Calculated properties

Compound & Symmetry & Case & Functional & Result \\
\hline
Cu$_3$AsS$_4$ & P-43m & neutral V$_\text{S}$, 32-atom cell & vdW-DF2 & DOS within ~0.4 eV of E$_F$ 0.344 states/eV per atom \\
Pb$_3$Sn$_2$SeTe$_4$ & I4/mmm & (100) face, 8.9 Å film & r²SCAN+rVV10 & calculated lowest direct band-gap energy E$_{dir}$ 0.689 eV \\